MACE-MPA-0 (machine-learned potential) run on CaPd2PSi (space group I4mm) finished: C44 = 45.12 GPa, ν_H = 0.328, polycrystalline longitudinal sound velocity = 5.005 km/s, polycrystalline transverse sound velocity = 2.532 km/s, Debye temperature derived from elastic moduli = 326.7 K
MACE-MPA-0 (machine-learned potential) run on Ba3HfZr2O9 (space group P-3m1) finished: C44 = 95.86 GPa, ν_H = 0.256, polycrystalline longitudinal sound velocity = 6.382 km/s, polycrystalline transverse sound velocity = 3.656 km/s, Debye temperature derived from elastic moduli = 487.8 K
PET-MAD-S 1.6 (machine-learned potential) run on SrMgGaGe2 (space group I-4m2) finished: C44 = 15.43 GPa, ν_H = 0.302, polycrystalline longitudinal sound velocity = 4.090 km/s, polycrystalline transverse sound velocity = 2.177 km/s, Debye temperature derived from elastic moduli = 256.9 K
LDA run on Hg2Zn2SeTe3 (space group P-4m2) finished: C44 = 26.78 GPa, ν_H = 0.341, polycrystalline longitudinal sound velocity = 3.313 km/s, polycrystalline transverse sound velocity = 1.629 km/s, Debye temperature derived from elastic moduli = 178.2 K